{"formula": "a-InGaZnO4 cooled at a rate of 3 × 10¹² K/s", "case": "O atom (bonded to 2 In, 1 Ga and 1 Zn; 3.20 Å from the defect) at an O vacancy holding one H (charge +1; as H on metal; the missing O was bonded to 1 Ga and 2 Zn; nearest metals Ga at 1.5 Å, Zn at 2.0 Å, Zn at 2.6 Å, Ga at 2.9 Å and Ga at 2.9 Å)", "xc": "DFT-r2SCAN", "remark": "not checked against measurements; a learned potential made the glass; includes a lasting rearrangement of the glass; without the cell's charged background, about 0.2 eV higher per unit of positive charge; with the core hole its sign may differ", "initial-state contribution to the O 1s binding energy shift from the average over O atoms in the defect-free film [eV]": 0.58, "initial-state O 1s core-level shift (CLS) from the same atom's binding energy in the pristine structure [eV]": 0.10}